compound & space group & method & result \\
\hline
CuMnHfS4 & Imma & DFT-r2SCAN & DOS at the Fermi level (SOC included) 0.08 per eV per atom; atomisation energy per atom including spin-orbit effects 4.73 eV/atom \\
Sr₂PtAu₃Ga₄ & P-4m2 & DFT-r2SCAN & DOS at the Fermi level (SOC included) 0.44 per eV per atom \\